Relaxed structures from a DFT study of Zr at the Σ5 (001) twist grain boundary in bcc Mo

They can include metastable forms and reference structures, such as a clean host or a free molecule. Learned potentials proposed many of the starting structures, and made any amorphous part.

A slab (Mo163Zr), relaxed in r2SCAN with the first 32 atoms held:
164
Lattice="9.9636 0 0 0 9.9636 0 0 0 38.3" pbc="T T F"
Mo 6.091 0.108 15.738
Mo 8.925 0.887 15.743
Mo 5.013 2.987 15.703
Mo 1.109 5.09 15.738
Mo 3.943 5.869 15.743
Mo 0.031 7.969 15.703
Mo 1.841 2.189 15.95
Mo 8.189 3.787 15.952
Mo 6.823 7.171 15.95
Mo 3.207 8.769 15.952
Mo 3.747 1.057 17.239
Mo 6.282 4.921 17.241
Mo 8.729 6.039 17.239
Mo 1.3 9.903 17.241
Mo 6.525 2.136 17.725
Mo 3.495 3.86 17.706
Mo 1.543 7.118 17.725
Mo 8.477 8.842 17.706
Mo 9.441 1.721 18.032
Mo 0.591 4.265 18.031
Mo 4.458 6.703 18.032
Mo 5.572 9.247 18.031
Mo 1.653 2.368 19.405
Mo 8.374 3.621 19.4
Mo 6.635 7.35 19.405
Mo 3.392 8.603 19.4
Mo 7.506 0.505 19.589
Mo 4.61 1.551 19.585
Mo 5.417 4.436 19.588
Mo 2.524 5.487 19.589
Mo 9.592 6.533 19.585
Mo 0.435 9.418 19.588
Mo 8.78 1.109 6.5
Mo 2.245 1.885 6.504
Mo 4.793 3.1 6.502
Mo 8.227 3.881 6.504
Mo 0.806 5.091 6.501
Mo 4.243 5.868 6.501
Mo 6.786 7.078 6.505
Mo 0.256 7.859 6.502
Mo 2.804 9.074 6.504
Mo 6.233 9.85 6.5
Mo 1.017 0.008 7.944
Mo 4.032 0.987 7.944
Mo 6.993 1.999 7.941
Mo 0.048 2.98 7.94
Mo 3.008 3.991 7.943
Mo 6.025 4.974 7.946
Mo 8.988 5.984 7.946
Mo 2.041 6.968 7.943
Mo 5.001 7.979 7.94
Mo 8.02 8.959 7.941
Mo 6.013 0.001 9.538
Mo 8.999 0.994 9.538
Mo 5.012 2.988 9.534
Mo 8.007 3.983 9.549
Mo 1.026 4.986 9.538
Mo 4.023 5.973 9.538
Mo 7.006 6.976 9.549
Mo 0.037 7.971 9.534
Mo 2.028 1.992 9.55
Mo 3.021 8.967 9.55
Mo 4.015 0.996 11.111
Mo 7.005 1.994 11.098
Mo 0.034 2.988 11.098
Mo 3.024 3.982 11.099
Mo 6.017 4.98 11.109
Mo 8.995 5.979 11.109
Mo 2.025 6.977 11.099
Mo 5.015 7.97 11.098
Mo 8.008 8.964 11.098
Mo 1.034 9.962 11.111
Mo 6.013 0.007 12.674
Mo 9 0.988 12.675
Mo 2.018 1.996 12.721
Mo 5.014 2.99 12.665
Mo 8.016 3.981 12.721
Mo 1.026 4.992 12.673
Mo 4.023 5.967 12.674
Mo 6.996 6.978 12.721
Mo 0.035 7.969 12.665
Mo 3.032 8.962 12.721
Mo 7.006 2.013 14.229
Mo 0.033 2.987 14.222
Mo 3.026 3.965 14.23
Mo 2.024 6.994 14.23
Mo 5.016 7.972 14.222
Mo 8.007 8.947 14.229
Mo 1.073 0.006 14.261
Mo 3.976 0.988 14.26
Mo 6.051 4.991 14.26
Mo 8.961 5.968 14.259
Mo 2.523 0.503 21.054
Mo 9.502 1.537 21.058
Mo 6.527 2.494 21.067
Mo 3.499 3.496 21.069
Mo 0.529 4.456 21.056
Mo 7.505 5.486 21.055
Mo 4.52 6.518 21.055
Mo 1.545 7.476 21.071
Mo 8.482 8.478 21.064
Mo 5.511 9.437 21.057
Mo 1.528 2.488 22.623
Mo 8.5 3.502 22.622
Mo 6.51 7.47 22.618
Mo 3.517 8.484 22.621
Mo 7.505 0.504 22.657
Mo 4.518 1.503 22.658
Mo 5.509 4.492 22.654
Mo 2.523 5.485 22.657
Mo 9.501 6.483 22.659
Mo 0.527 9.472 22.656
Mo 2.523 0.505 24.201
Mo 9.498 1.507 24.209
Mo 6.511 2.497 24.197
Mo 3.515 3.492 24.209
Mo 0.531 4.49 24.199
Mo 7.504 5.481 24.2
Mo 4.516 6.489 24.194
Mo 1.53 7.483 24.202
Mo 8.501 8.473 24.202
Mo 5.517 9.472 24.197
Mo 7.505 0.512 25.796
Mo 4.519 1.501 25.799
Mo 1.524 2.492 25.788
Mo 8.505 3.488 25.793
Mo 5.52 4.489 25.791
Mo 2.521 5.484 25.801
Mo 9.506 6.481 25.803
Mo 6.509 7.483 25.776
Mo 3.51 8.478 25.794
Mo 0.527 9.472 25.795
Mo 2.522 0.498 27.349
Mo 6.511 2.5 27.316
Mo 3.515 3.488 27.348
Mo 0.534 4.506 27.345
Mo 7.51 5.463 27.346
Mo 4.502 6.487 27.337
Mo 1.524 7.495 27.325
Mo 8.512 8.47 27.34
Mo 5.518 9.481 27.337
Mo 9.488 1.505 27.395
Mo 1.52 2.494 28.925
Mo 6.504 7.468 28.89
Mo 7.47 0.498 28.96
Mo 4.522 1.518 28.97
Mo 8.49 3.487 28.976
Mo 5.526 4.494 28.964
Mo 2.504 5.506 28.975
Mo 9.512 6.491 28.986
Mo 3.52 8.461 28.985
Mo 0.56 9.442 28.968
Mo 6.485 2.525 30.305
Mo 1.521 7.52 30.322
Mo 2.534 0.681 30.43
Mo 3.452 3.528 30.426
Mo 0.589 4.348 30.423
Mo 7.511 5.594 30.416
Mo 4.645 6.479 30.418
Mo 8.388 8.444 30.403
Mo 5.536 9.347 30.413
Zr 9.506 1.446 30.815
Mo 6.535 7.465 31.8
Mo 1.774 2.628 31.869

A slab (Mo163Zr), relaxed in r2SCAN with the first 32 atoms held:
164
Lattice="9.9636 0 0 0 9.9636 0 0 0 38.3" pbc="T T F"
Mo 6.091 0.108 15.738
Mo 8.925 0.887 15.743
Mo 5.013 2.987 15.703
Mo 1.109 5.09 15.738
Mo 3.943 5.869 15.743
Mo 0.031 7.969 15.703
Mo 1.841 2.189 15.95
Mo 8.189 3.787 15.952
Mo 6.823 7.171 15.95
Mo 3.207 8.769 15.952
Mo 3.747 1.057 17.239
Mo 6.282 4.921 17.241
Mo 8.729 6.039 17.239
Mo 1.3 9.903 17.241
Mo 6.525 2.136 17.725
Mo 3.495 3.86 17.706
Mo 1.543 7.118 17.725
Mo 8.477 8.842 17.706
Mo 9.441 1.721 18.032
Mo 0.591 4.265 18.031
Mo 4.458 6.703 18.032
Mo 5.572 9.247 18.031
Mo 1.653 2.368 19.405
Mo 8.374 3.621 19.4
Mo 6.635 7.35 19.405
Mo 3.392 8.603 19.4
Mo 7.506 0.505 19.589
Mo 4.61 1.551 19.585
Mo 5.417 4.436 19.588
Mo 2.524 5.487 19.589
Mo 9.592 6.533 19.585
Mo 0.435 9.418 19.588
Zr 9.046 0.982 6.152
Mo 5.796 0.144 6.506
Mo 1.857 2.066 6.542
Mo 5.271 2.874 6.491
Mo 7.749 4.058 6.509
Mo 1.255 4.879 6.508
Mo 3.807 6.102 6.497
Mo 7.205 6.84 6.513
Mo 9.832 8.057 6.536
Mo 3.25 8.864 6.502
Mo 4.008 1.002 7.949
Mo 0.043 3.004 7.948
Mo 3.048 3.979 7.944
Mo 9.019 5.966 7.941
Mo 2.014 6.966 7.945
Mo 5.026 7.963 7.941
Mo 7.996 8.952 7.945
Mo 1.046 9.949 7.939
Mo 7.02 1.988 7.989
Mo 5.998 5.005 7.953
Mo 9.009 0.986 9.501
Mo 5.03 2.986 9.533
Mo 1.034 4.968 9.54
Mo 4.014 5.98 9.537
Mo 0.034 7.968 9.542
Mo 3.008 8.97 9.535
Mo 6.004 9.959 9.544
Mo 2.025 1.99 9.557
Mo 8.009 3.991 9.555
Mo 7.022 6.984 9.55
Mo 1.034 0.001 11.116
Mo 4.014 0.995 11.111
Mo 7.01 1.991 11.116
Mo 0.035 2.985 11.106
Mo 3.022 3.98 11.101
Mo 6.017 4.975 11.117
Mo 9.001 5.979 11.111
Mo 2.026 6.982 11.101
Mo 5.027 7.967 11.102
Mo 8.014 8.965 11.104
Mo 6.007 0.01 12.674
Mo 9.005 0.986 12.668
Mo 2.016 1.994 12.722
Mo 5.02 2.987 12.665
Mo 8.014 3.983 12.722
Mo 1.031 4.985 12.673
Mo 4.019 5.97 12.676
Mo 7 6.981 12.719
Mo 0.031 7.97 12.666
Mo 3.031 8.962 12.712
Mo 7.007 2.013 14.235
Mo 0.035 2.989 14.225
Mo 3.024 3.965 14.232
Mo 2.027 6.995 14.233
Mo 5.016 7.967 14.226
Mo 8.008 8.946 14.232
Mo 1.07 0.008 14.263
Mo 3.979 0.984 14.262
Mo 6.055 4.988 14.265
Mo 8.959 5.97 14.263
Mo 2.523 0.504 21.051
Mo 9.501 1.537 21.055
Mo 6.526 2.494 21.066
Mo 3.5 3.496 21.064
Mo 0.529 4.455 21.055
Mo 7.505 5.486 21.052
Mo 4.519 6.518 21.055
Mo 1.545 7.475 21.066
Mo 8.482 8.478 21.064
Mo 5.511 9.437 21.055
Mo 1.528 2.488 22.621
Mo 8.5 3.503 22.622
Mo 6.51 7.47 22.621
Mo 3.518 8.485 22.622
Mo 7.504 0.505 22.658
Mo 4.518 1.502 22.658
Mo 5.509 4.49 22.658
Mo 2.522 5.487 22.658
Mo 9.499 6.484 22.658
Mo 0.527 9.472 22.658
Mo 2.521 0.503 24.197
Mo 9.497 1.507 24.197
Mo 6.512 2.498 24.196
Mo 3.518 3.491 24.203
Mo 0.531 4.49 24.196
Mo 7.503 5.485 24.197
Mo 4.515 6.488 24.197
Mo 1.53 7.48 24.196
Mo 8.5 8.473 24.203
Mo 5.513 9.472 24.196
Mo 7.502 0.508 25.804
Mo 4.522 1.503 25.803
Mo 1.529 2.497 25.782
Mo 8.498 3.493 25.796
Mo 5.512 4.489 25.803
Mo 2.52 5.49 25.804
Mo 9.504 6.485 25.803
Mo 6.51 7.479 25.782
Mo 3.516 8.474 25.796
Mo 0.53 9.471 25.803
Mo 2.522 0.495 27.344
Mo 9.487 1.503 27.342
Mo 6.51 2.498 27.317
Mo 3.53 3.493 27.345
Mo 0.53 4.502 27.341
Mo 7.504 5.477 27.344
Mo 4.506 6.484 27.342
Mo 1.528 7.48 27.317
Mo 8.511 8.475 27.345
Mo 5.512 9.483 27.341
Mo 1.527 2.497 28.899
Mo 6.508 7.479 28.9
Mo 7.485 0.515 28.982
Mo 4.526 1.523 28.984
Mo 8.493 3.476 28.983
Mo 5.532 4.482 28.982
Mo 2.503 5.497 28.982
Mo 9.508 6.505 28.984
Mo 3.511 8.458 28.983
Mo 0.55 9.464 28.982
Mo 6.511 2.5 30.324
Mo 1.529 7.482 30.324
Mo 2.537 0.636 30.422
Mo 9.626 1.488 30.421
Mo 3.389 3.51 30.424
Mo 0.516 4.362 30.42
Mo 7.519 5.618 30.422
Mo 4.644 6.47 30.421
Mo 8.371 8.492 30.424
Mo 5.498 9.344 30.42
Mo 1.526 2.5 31.805
Mo 6.508 7.482 31.805

A slab (Mo163Zr), relaxed in r2SCAN with the first 32 atoms held:
164
Lattice="9.9636 0 0 0 9.9636 0 0 0 38.3" pbc="T T F"
Mo 6.091 0.108 15.738
Mo 8.925 0.887 15.743
Mo 5.013 2.987 15.703
Mo 1.109 5.09 15.738
Mo 3.943 5.869 15.743
Mo 0.031 7.969 15.703
Mo 1.841 2.189 15.95
Mo 8.189 3.787 15.952
Mo 6.823 7.171 15.95
Mo 3.207 8.769 15.952
Mo 3.747 1.057 17.239
Mo 6.282 4.921 17.241
Mo 8.729 6.039 17.239
Mo 1.3 9.903 17.241
Mo 6.525 2.136 17.725
Mo 3.495 3.86 17.706
Mo 1.543 7.118 17.725
Mo 8.477 8.842 17.706
Mo 9.441 1.721 18.032
Mo 0.591 4.265 18.031
Mo 4.458 6.703 18.032
Mo 5.572 9.247 18.031
Mo 1.653 2.368 19.405
Mo 8.374 3.621 19.4
Mo 6.635 7.35 19.405
Mo 3.392 8.603 19.4
Mo 7.506 0.505 19.589
Mo 4.61 1.551 19.585
Mo 5.417 4.436 19.588
Mo 2.524 5.487 19.589
Mo 9.592 6.533 19.585
Mo 0.435 9.418 19.588
Mo 8.78 1.109 6.5
Mo 2.245 1.884 6.504
Mo 4.793 3.099 6.502
Mo 8.226 3.88 6.504
Mo 0.807 5.09 6.502
Mo 4.242 5.868 6.502
Mo 6.787 7.078 6.505
Mo 0.256 7.859 6.502
Mo 2.804 9.074 6.504
Mo 6.233 9.849 6.5
Mo 1.017 0.007 7.944
Mo 4.032 0.987 7.944
Mo 6.993 1.999 7.941
Mo 0.048 2.98 7.94
Mo 3.008 3.99 7.943
Mo 6.025 4.974 7.946
Mo 8.988 5.984 7.946
Mo 2.041 6.968 7.943
Mo 5.001 7.979 7.94
Mo 8.02 8.959 7.941
Mo 6.013 0.001 9.538
Mo 8.999 0.994 9.538
Mo 2.028 1.992 9.55
Mo 5.012 2.988 9.534
Mo 8.007 3.983 9.549
Mo 1.026 4.986 9.538
Mo 4.023 5.973 9.538
Mo 7.006 6.976 9.549
Mo 0.037 7.971 9.534
Mo 3.021 8.967 9.55
Mo 4.015 0.996 11.111
Mo 7.005 1.994 11.098
Mo 0.034 2.988 11.098
Mo 3.024 3.982 11.099
Mo 6.017 4.98 11.109
Mo 8.995 5.979 11.109
Mo 2.025 6.977 11.099
Mo 5.015 7.97 11.098
Mo 8.008 8.964 11.098
Mo 1.034 9.962 11.111
Mo 6.013 0.007 12.674
Mo 9 0.988 12.675
Mo 2.018 1.996 12.721
Mo 5.014 2.99 12.665
Mo 8.016 3.981 12.721
Mo 1.026 4.992 12.673
Mo 4.023 5.967 12.674
Mo 6.996 6.978 12.721
Mo 0.035 7.969 12.665
Mo 3.031 8.962 12.721
Mo 7.006 2.013 14.229
Mo 0.033 2.987 14.222
Mo 3.026 3.965 14.23
Mo 2.024 6.994 14.23
Mo 5.016 7.972 14.222
Mo 8.007 8.947 14.229
Mo 1.072 0.007 14.261
Mo 3.977 0.988 14.26
Mo 6.051 4.991 14.26
Mo 8.961 5.968 14.259
Mo 2.522 0.504 21.054
Mo 9.499 1.534 21.059
Mo 6.526 2.493 21.069
Mo 3.501 3.497 21.068
Mo 0.529 4.454 21.056
Mo 7.505 5.485 21.057
Mo 4.519 6.519 21.057
Mo 1.544 7.475 21.07
Mo 8.481 8.478 21.066
Mo 5.509 9.438 21.059
Mo 1.529 2.488 22.62
Mo 8.498 3.504 22.62
Mo 6.51 7.47 22.619
Mo 3.516 8.485 22.62
Mo 7.505 0.508 22.656
Mo 4.519 1.501 22.657
Mo 5.508 4.488 22.655
Mo 2.522 5.487 22.657
Mo 9.501 6.484 22.656
Mo 0.527 9.471 22.657
Mo 2.52 0.504 24.201
Mo 9.496 1.501 24.202
Mo 6.512 2.498 24.197
Mo 3.519 3.497 24.208
Mo 0.533 4.488 24.199
Mo 7.508 5.485 24.203
Mo 4.516 6.49 24.201
Mo 1.529 7.48 24.211
Mo 8.499 8.472 24.206
Mo 5.508 9.472 24.201
Mo 7.51 0.508 25.802
Mo 4.522 1.495 25.801
Mo 1.528 2.498 25.78
Mo 8.497 3.5 25.793
Mo 5.504 4.489 25.8
Mo 2.514 5.493 25.794
Mo 9.508 6.491 25.793
Mo 6.511 7.479 25.779
Mo 3.513 8.467 25.785
Mo 0.536 9.468 25.793
Mo 2.522 0.503 27.345
Mo 9.491 1.489 27.344
Mo 6.509 2.499 27.326
Mo 3.526 3.507 27.347
Mo 0.531 4.494 27.341
Mo 7.518 5.48 27.348
Mo 4.514 6.485 27.343
Mo 8.502 8.475 27.345
Mo 5.499 9.48 27.344
Mo 1.528 7.481 27.386
Mo 1.527 2.497 28.897
Mo 6.509 7.479 28.898
Mo 7.472 0.515 28.982
Mo 4.524 1.535 28.984
Mo 8.495 3.464 28.983
Mo 5.546 4.483 28.982
Mo 2.522 5.463 28.956
Mo 9.474 6.486 28.957
Mo 3.546 8.476 28.956
Mo 0.529 9.499 28.957
Mo 6.51 2.501 30.334
Mo 2.535 0.615 30.407
Mo 9.631 1.491 30.424
Mo 3.385 3.507 30.427
Mo 0.52 4.386 30.404
Mo 7.518 5.62 30.428
Mo 4.623 6.472 30.405
Mo 8.392 8.491 30.408
Mo 5.5 9.339 30.426
Zr 1.524 7.482 30.721
Mo 1.528 2.501 31.795
Mo 6.508 7.481 31.797
